crystal	method	distance to the nearest Ag atom (at the easiest hop's saddle) [Å]	height above the clean surface's outermost atom (at the easiest hop's saddle) [Å]	Bader charge (at the easiest hop's saddle) [e]	magnitude of its Hirshfeld spin moment (at the easiest hop's saddle) [μB]
a single H adatom on Ag(100)	r2SCAN+rVV10	1.80	1.09	-0.23	0.00